First-principles data

Task: estimate the optB88-vdW//rev-vdW-DF2 result for CH₃O adsorbed on CO-precovered Mo(110) with 12.5 CO per nm² (1.12 nm² surface supercell) (remark: the same calculation in rev-vdW-DF2 missed its lab check on clean surfaces).
Answer: ΔE_form with CH₄, H₂O and H₂ gases as the energy reference 0.24 eV and shift in adsorption energy vs. the clean surface (positive if weaker) 0.87 eV

Q: What does DFT (r2SCAN) give for S bound to the Si vacancy in VSi₂ in P6₂22 (S with 5 V and 7 Si neighbors) (remark: not checked against measurements)?
A: The binding energy Eb between the vacancy and the S interstitial (zero-point vibrations omitted, positive if binding is favourable) is 6.78 eV and the ZPE-corrected binding energy of interstitial sulfur to the vacancy (positive for attraction) is 6.79 eV.